ordered Zr₀.₅Ti₀.₅O₂ [C2], (001) plane strained biaxially by -3%
functional: rigid-ion Morse (force field)
remark: doubtful
energy difference ΔE with respect to the unstrained lattice: 30.96 meV atom⁻¹
mean in-plane stress (negative in compression): -12.85 GPa

Ta₂NbW₅ [P4̄m2]
functional: revTPSS
enthalpy of formation: -0.09 eV atom⁻¹

SrPtAs2O8 [C2/m]
functional: LMBJ
computed E_g: 2.80 eV

ordered Mg₀.₅Zn₀.₅Se [R3m], 3 GPa
functional: DD-r2SCANH
computed smallest direct gap: 3.479 eV